First-principles data

Na3Sc8Zr3S16 (space group R3m), metal: Na by r2SCAN -> reduction limit against Na 1.35 V, capacity for Na of the first step of reduction 33 mAh/g, oxidation limit against Na 1.63 V, capacity for Na of the first step of oxidation 33 mAh/g
NaSr<sub>3</sub>SbO<sub>6</sub> (space group R-3c), metal: Na by r2SCAN -> reduction limit against Na 0.66 V, capacity for Na of the first step of reduction 106 mAh/g, oxidation limit against Na 3.18 V, capacity for Na of the first step of oxidation 53 mAh/g